Calculated properties

compound  case  theory  remark  result
clean β-Si3N4(0001) surface  surface Si atom (bonded to H and 3 N; 0.2 Å below the adsorbate-free surface's top heavy atom; one of 2 alike) beside reacted GeH4 (split into GeH3 (on N and Si) and H (on Si)), θ = 0.67 nm⁻²  r2SCAN ΔSCF on r2SCAN+rVV10 geometries  its lab check passed, but had no case like this; the surface is metastable, as it has a lower form; other products may be lower  Si 2p3/2 core-level binding energy (CLBE, from the surface's pre-adsorption vacuum level, aligned to one measured peak) 107.15 eV; ΔBE(Si 2p3/2) vs. the substrate peak 0.34 eV; initial-state contribution to the Si 2p3/2 core-level shift relative to the substrate peak 0.21 eV; Si 2p3/2 core-level shift from the substrate line (final-state part only) 0.13 eV
OH/H-terminated Si(100)-(2×1) (one of each per dimer, all OH on the same side of the dimer row)  Si atom (in Cl4Si2; bonded to Cl and Si, and to 2 O of the surface) of the adsorbed product of the step O-H* + O-Si(SiCl3)Cl2* → (O)2Si(SiCl3)Cl* + HCl (earlier: Si2Cl6 binds at O-H and loses Cl as HCl; SiCl3 = trichlorosilyl), θ = 0.85 nm⁻²  PBEsol ΔSCF on r2SCAN+rVV10 geometries  its lab check passed, but had no case like this; the surface is metastable, as it has a lower form; the product may have lower forms  Si 2p3/2 core-level binding energy (CLBE, from the surface's pre-adsorption vacuum level, aligned to one measured peak) 106.66 eV; ΔBE(Si 2p3/2) vs. the substrate peak 2.95 eV